compound, space group, system, functional, remark, result
"La/H co-substituted tetragonal ZrO2 of space group P42/nmc, with La on 3.12% of cation sites and H on 1.56% of anion sites", -, "stress-free, Zr31LaO63H SQS supercell, one configuration", DFT (r2SCAN), not checked against measurements, orientationally averaged ε∞ 5.07
the first transition state in the aqueous cleavage of the Si-H bond of Si(SiH3)F2-H (a cluster model of silicon) by HF with H3O⁺, -, "3 further explicit waters, etchant at 1 mol/L, its parts already together, associative path; at this point: Si-F forms and H transfer", B3LYP-D4/C-PCM, -, interatomic distance r(Si-H) for the bond to the departing group 1.469 Å; magnitude of the unstable-mode frequency 91 cm⁻¹; internuclear distance of the nascent Si–F bond 2.284 Å; ∠(incoming group···central atom–leaving group) 78 °
(2×1)-reconstructed Si(100) surface with each dimer atom capped by a single H, -, "band of the antisymmetric stretch of H bonded to two B (the lower in wavenumber of 2 such; one mode per cell) at the reacting site after the step Si-H* + B2H6 → Si-B2H5* + H2, supercell cross-section 1.2 nm²", DFT (PBEsol), the product may have lower forms, harmonic frequency 1614 cm⁻¹
TMS-functionalized α-cristobalite SiO2(101) with 2.4 O-TMS and 2.4 OH per nm², -, "Ni atom (in C10H10Ni; bonded to 8 C) of reacted NiCp2 (turned into C11H13Ni (with CH3 from the slab, on Si)), areal coverage of 0.61 per square nanometer", r2SCAN ΔSCF on r2SCAN+rVV10 geometries, "its lab check passed, but had no case like this; one of several forms of this termination; its calibration, in a metal, may not carry over; other products may be lower; less sure for a transition metal in a compound", "Ni 2p3/2 binding energy (referenced to the vacuum level of the adsorbate-free surface, calibrated to one measured line) 858.51 eV"
missing oxygen atom near the interface of o-HfO2(100) on a-SiO2, -, "5.0 Å into the amorphous SiO2 from interface 1, total charge 0, reaction: Si-Si + H2O → Si-OH + H-Si", r2SCAN+rVV10 + transition-state theory with a kT/h prefactor, one path at one site in one model; may include a change elsewhere in the stack; the start differs between HSE06 and r2SCAN; not checked against measurements, "decadic logarithm of the forward rate constant in 1/s, corrected for zero-point energy, at 125 °C -1.9; decadic logarithm of the forward rate constant in 1/s, corrected for zero-point energy, at 400 °C 4.4"
amorphous oxide with a metal composition of In:Ga:Zn = 1:2:1, -, "In atom (with a share of the trapped electrons; neighbours O at 2.15, 2.17, 2.25 and 2.30 Å; nearest metal Ga at 2.76 Å; 2.13 Å from the defect) at an O vacancy with one H 3.9 Å away (charge -1; as H on metal; the missing O was bonded to 2 Ga and 1 Zn; the metals nearest to the vacant site are Ga at 1.3 Å, Ga at 2.1 Å, In at 2.1 Å, Ga at 3.3 Å and Ga at 3.4 Å)", LAK on r2SCAN geometries, "such values missed their lab check, which had only other elements; a learned potential made the glass; metals trap two of the electrons, and in HSE06 such forms are almost never as stable as charge +1", ¹¹⁵In C_Q 387 MHz; asymmetry parameter of the nuclear quadrupole interaction 0.84
amorphous In-Ga-Zn oxide (In:Ga:Zn = 5:1:6), -, "O atom (bonded to 2 In and 2 Zn; 3.93 Å from the defect) at interstitial H (charge +1; as a hydroxyl; nearest metals Zn at 2.5 Å, Zn at 2.5 Å, Zn at 2.5 Å, Zn at 2.6 Å and Zn at 2.8 Å)", DFT (r2SCAN), "not checked against measurements; a learned potential made the glass; includes a lasting rearrangement of the glass; without the cell's charged background, about 0.2 eV higher per unit of positive charge; with the core hole its sign may differ", "O 1s XPS binding energy shift (initial-state approximation) referenced to the mean of all O sites in the defect-free film 0.22 eV; initial-state contribution to the O 1s binding energy shift, referenced to the same atom with no defect present 0.14 eV"
saddle point for Cl migration into the Ti(0001) surface, -, "Cl areal density 1.9 nm⁻², path endpoints: lowest-energy subsurface sites ≤ 2.15 Å and 2.15–4.3 Å deep", rev-vdW-DF2, "magnetic, but relaxed without spin; a whole plane shifted sideways, so it may depend on the slab's size", smaller of the two chlorine normal-mode frequencies transverse to the reaction path with the host immobilized 328 cm⁻¹; higher of the two Cl vibrational frequencies perpendicular to the path (host atoms fixed) 395 cm⁻¹
anatase-phase TiO2 in which 1 La and 1 Sb replace Ti atoms in a cell of 16 formula units, -, "lowest in energy of the arrangements tried, cell shape and volume relaxed, space group P1, parent anatase cell axes with a ≤ b", PBEsol on r2SCAN+rVV10 geometries, not checked against measurements; functionals give different space groups, average lanthanum Born charge along a 4.24 e; mean Born charge of lanthanum in the b direction 4.57 e; average Born effective charge of La along the c axis 4.98 e; average oxygen Born charge along a -2.98 e; mean Born charge of oxygen in the b direction -3.00 e; average Born effective charge of O along the c axis -2.63 e
ditungsten carbide, "P-31m, trigonal", "N in an interstitial position (N(i)), another low-energy configuration, substitutional N on the C sublattice with the ejected C left off-lattice, N with 6 W and 1 C neighbors and 0.23 Å from the closest C site of the perfect crystal", DFT (r2SCAN), -, shortest nitrogen-tungsten distance 2.08 Å; shortest nitrogen-carbon distance 2.57 Å
gallium nitride, -, "Nb substituting for Ga (NbGa), charge +1, spin 1/2, about C1 symmetry, nucleus: Nb with 4 N at 1.98 to 2.05 Å, part of the defect and with the most spin", r2SCAN on HSE06 geometries, -, spin-up minus spin-down electron count in the atom's Voronoi cell 0.732 electrons
"NH2/NH-terminated β-Si3N4(0001) (6.0 and 6.0 nm⁻², respectively)", -, "etch step (*N)2(*NH)Si(NH2) + HCl(g) → (*N)2(*NH)SiCl + NH3(g) (HCl replacing NH2), 1.50 nm^2 surface supercell", transition-state theory on rev-vdW-DF2//r2SCAN+rVV10, r2SCAN+rVV10 missed its lab check on barriers; a higher saddle may lie on the way; the saddle covers only a later part of the step, "log10 r (r in s⁻¹ per free site) from the gas phase at 1 Torr, 250 °C -7.0; log10 r (r in s⁻¹ per free site) from the gas phase at 1 Torr, 600 °C -3.1; lg(k/s⁻¹) at 25 °C, reactant already adsorbed -17.5; lg(k/s⁻¹) at 250 °C, reactant already adsorbed -4.3; lg(k/s⁻¹) at 600 °C, reactant already adsorbed 2.7"
B4C, Cm, interstitial Ag, r2SCAN with HSE06 band edges, a lower state may be missing; such peaks were too low in GaN, emission peak energy for radiative hole capture in charge state -1 1.65 eV
GaP (F-43m) with Cd on 3.12% of the Ga sites (7.7×10²⁰ cm⁻³), -, "periodic array of neutral dopants, at the undoped r2SCAN lattice, no spin-orbit coupling", DFT (r2SCAN), not checked against measurements, energy separation of the L valley from the lowest conduction band minimum in the undoped crystal 0.184 eV; doping shift ΔEL − ΔEc of the CB valley at L relative to the band edge -0.014 eV; energy of the Γ valley above the CBM (undoped) 0.486 eV; Γ-valley energy relative to the conduction band edge (doped minus undoped) 0.003 eV
adsorbed NbI5 on Si-terminated NbSi2(10-12) carrying 5.2 pre-adsorbed I per nm², -, cell cross-section 1.53 nm^2, r2SCAN+rVV10//rev-vdW-DF2, the same calculation in rev-vdW-DF2 missed its lab check on clean surfaces; it may split as it lands, ΔE_ads (negative for stable adsorption) -1.24 eV
unsupported 6-cation-layer (010) slab cleaved from ferroelectric o-ZrO2 (Pca21), -, "c as the polar axis, uptake of 2 NH3 per surface in a 27 Å² cell", r2SCAN on r2SCAN+rVV10 geometries, not checked against measurements, "γ_surf (mean of both faces, relative to the crystal and free NH3 at 0 K) 0.47 J m-2; formation energy relative to monoclinic P21/c bulk and gas-phase NH3 at 0 K 180.1 meV per cation"
rutile germanium dioxide, "P4_2/mnm, tetragonal", "Ag substituting for Ge (AgGe), charge -1, spin 1, about D2h symmetry, nucleus: O with 3 Ge at 1.87 to 1.90 Å, 4.46 Å from the atom with the most spin, mean of 8 alike", hybrid DFT (HSE06), -, Fermi contact hyperfine coupling a_iso of ¹⁷O -1.06 MHz; uniaxial hyperfine constant b of the oxygen-17 nucleus (A∥ = a + 2b) -0.74 MHz; ¹⁷O nuclear quadrupole coupling e²Qq/h 8.08 MHz; nuclear quadrupole coupling asymmetry η 0.15; spin-up minus spin-down electron count in the atom's Voronoi cell 0.007 electrons; site-projected net spin of p character (PAW sphere) 0.006 electrons
isolated S adatom on single-layer MoTe2, -, -, transition-state theory on rev-vdW-DF2, "the same calculation in r2SCAN+rVV10 missed its lab check on barriers; assumes that the spin changes freely along the path; the prefactor is assumed, and may be tenfold off", single-path hopping rate in the most favourable direction at 25 °C 5.1e-06 s⁻¹; single-path hopping rate in the most favourable direction at 100 °C 0.027 s⁻¹; single-path hopping rate in the most favourable direction at 250 °C 540 s⁻¹; single-path hopping rate in the most favourable direction at 400 °C 140000 s⁻¹
interstitial-type Cl defect near the boundary of non-crystalline HfO2 on non-crystalline In3GaZn2O8, -, "depth 0.3 Å in amorphous In3GaZn2O8 measured from interface 2, bonds to 1 O and 1 Zn in the +1 charge state and to 2 Hf and 1 Zn in the -1 state", hybrid DFT (HSE06), one site in one model; a metastable level; the glass itself may hold the carrier; includes a wider rearrangement of the stack; not converged with the cell's size; this method missed its lab check, "Et − Ev (+1/0), a-In3GaZn2O8 2.14 eV; depth of the (+1/0) defect level below the conduction band edge of amorphous In3GaZn2O8 0.12 eV; Et − Ev (+1/0), a-HfO2 2.12 eV; depth of the (+1/0) defect level below the conduction band edge of amorphous HfO2 3.44 eV"
polar Pca2₁ HfO2 with cation-site Y and anion-site H fractions of 6.25% and 3.12% respectively, -, "fully relaxed, one Hf30Y2O62H2 special quasirandom structure (SQS), single-domain, x_1 along the long axis and x_3 along P, with P referenced to fluorite", r2SCAN+rVV10, -, "frozen-ion piezoelectric stress coefficient e33 0.58 C m⁻²; e33, ionic part -1.93 C m⁻²; clamped-ion elastic modulus C33 441 GPa"
"gallium zinc oxide (amorphous, 1 Ga per 5 Zn)", -, "O atom (bonded to 4 Zn; 3.96 Å from the defect) at an O vacancy (charge 0; the missing O was bonded to 2 Ga and 1 Zn; nearest metals Ga at 1.3 Å, Ga at 1.5 Å, Zn at 2.6 Å, Zn at 3.1 Å and Zn at 3.1 Å)", DFT (r2SCAN), not checked against measurements; a learned potential made the glass; with the core hole its sign may differ, "O 1s XPS binding energy shift (initial-state approximation) referenced to the mean of all O sites in the defect-free film 0.18 eV; initial-state contribution to the O 1s binding energy shift, referenced to the same atom with no defect present 0.19 eV"
Mn substituting for Al at the Σ5 (310)[001] symmetric tilt grain boundary in θ-CuAl2, -, segregant areal density 2.2 nm^-2, r2SCAN + Landauer transport, this method missed its lab check on pure metals' clean boundaries; may include another fault beside the boundary; what a magnetic solute adds depends strongly on the functional; may not be converged, spin-up channel area-specific resistance 1.23 fΩ m²; specific resistance of the spin-down channel 1.32 fΩ m²
polar orthorhombic hafnium oxide, "Pca2_1, orthorhombic", "defect pair of Sr substituting for Hf and Sr substituting for Hf (SrHf–SrHf), charge -1, spin 1/2, about C1 symmetry, nucleus: Hf with 7 O at 2.04 to 2.22 Å, 2.1 Å from the atom with the most spin", PBEsol on HSE06 geometries, the electron may be partly the host's own, spin-up minus spin-down electron count in the atom's Voronoi cell -0.008 electrons
GaN (P63mc) with Bi on 2.78% of the N sites (1.2×10²¹ cm⁻³), -, "periodic array of neutral dopants, at the undoped r2SCAN lattice, no spin-orbit coupling", DFT (r2SCAN), not checked against measurements, "shift of the valence band maximum on doping, referenced to the host atomic cores -0.146 eV; spectral weight retained by the valence band edge 79 %; Bi-projected weight of the valence-band edge 1.0 %; CBM energy of the doped crystal relative to the pristine CBM, after alignment at the host cores 0.014 eV; spectral weight PKm(k) of the conduction band edge state 92 %; Bi contribution to the conduction band minimum 0.8 %"
interstitial-type O defect near the boundary of non-crystalline HfO2 on non-crystalline InGaZnO4, -, "0.7 Å from interface 1 on the a-InGaZnO4 side, q = +1: 1 In + 1 O neighbours, q = -2: 1 Ga + 1 In + 1 Zn neighbours", TASK, one site in one model; a metastable level in HSE06; includes a wider rearrangement of the stack; the defect moves or rebonds away from this site; not converged with the cell's size; its depth differs with its charge; the same calculation in HSE06 missed its lab check, "Et − Ev (-1/-2), a-InGaZnO4 1.31 eV"
beta-gallium oxide, -, "S substituting for O (SO), off-site S on a threefold O site with two octahedral Ga neighbors, q = +2, 1×10²⁰ cm⁻³ defects, no phonon scattering by free carriers, RTA at T = 300 K", r2SCAN + T-matrix and Boltzmann transport, this method missed its lab check on dopants that give free carriers; the defect's scattering is probably a little low, phonon frequency at 50% cumulative lattice thermal conductivity 2.0 THz; phonon MFP at 50% thermal conductivity accumulation 88 nm
the reaction Ta(CH3O)5(NH2)* → Ta(CH3O)5* + NH2* on N-terminated ε-TaN(10-11), -, -, harmonic transition-state theory on optB88-vdW//rev-vdW-DF2, the same calculation in rev-vdW-DF2 missed its lab check on barriers, log10 of the forward rate constant in s⁻¹ at 200 °C 10.1; log10 of the forward rate constant in s⁻¹ at 300 °C 10.6; log10 of the forward rate constant in s⁻¹ at 400 °C 11.0; base-10 logarithm of the per-site reverse rate constant in s⁻¹ at 300 °C and unit coverages -9.6
H diffusion along the coincidence-site-lattice interface between Mo(110) and Ru(0001), -, "heterointerface cell of 15:16 surface cells at 24.7°, Ru lattice strained to fit by 3% and 0.9%", RPBE, the same calculation in r2SCAN missed its lab check; an idealized interface, activation energy for migration of interstitial H along [-111] 0.46 eV; activation energy for migration of interstitial H along [1-12] 0.46 eV
OsSi, Pm-3m, "free-standing 0.94 nm diameter [100] nanowire, 16 atoms per repeat, as Os8Si8", DFT (r2SCAN), "magnetic here, unlike the bulk, perhaps spuriously", average relaxation-induced bond strain with respect to the ideal as-cut geometry -1.4 %; greatest width of the nanowire between atomic centres 8.4 Å
fluorinated ZnO(10-10) (wurtzite) with F at 11.9 per nm², -, "surface Zn atom (bonded to 2 O and 2 F, and to F of the adsorbate; 2.7 Å below the adsorbate-free surface's top heavy atom) beside reacted ClF3 (split into ClF2 (on O and Zn) and F (on Zn)), areal coverage of 0.75 per square nanometer", HSE06 ΔSCF on r2SCAN+rVV10 geometries, "its lab check passed, but had no case like this; the surface is metastable, as it has a lower form; its calibration, in a metal, may not carry over; other products may be lower", "Zn 2p3/2 binding energy (referenced to the vacuum level of the adsorbate-free surface, calibrated to one measured line) 1029.16 eV"
gas-phase ligand exchange PtH(CH3)2Cp + BH3 → PtH2(CH3)Cp + BH2CH3, -, -, transition-state theory with Eckart tunneling on r2SCAN-D4//ωB97X-D3(BJ), not checked against measurements; a lower saddle may exist, log10(k∞/cm³ molecule⁻¹ s⁻¹) at 100 °C -21.0; log10(k∞/cm³ molecule⁻¹ s⁻¹) at 200 °C -19.4; log10(k∞/cm³ molecule⁻¹ s⁻¹) at 300 °C -18.4; log10(k∞/cm³ molecule⁻¹ s⁻¹) at 400 °C -17.7
"InAlP2:Ge (space group P-4m2) with Ge substituting 6.25% of P, [Ge_P] = 1.4×10²¹ cm⁻³", -, "ordered alloy, neutral dopants in a periodic supercell, undoped r2SCAN lattice parameters, without SOC", LAK on r2SCAN geometries, not checked against measurements; its carriers are neither clearly free nor bound, total moment μ_tot per dopant 1 μB; local magnetic moment of Ge 0.21 μB; magnetic moment on the ligands of Ge 0.14 μB